DFT (r2SCAN) gives cubic Sr2PdSb in #225 a net moment of 0.00 μB/atom.

DFT (r2SCAN) gives rhombohedral LiNiCl3 in #161 a net moment of 0.00 μB/atom.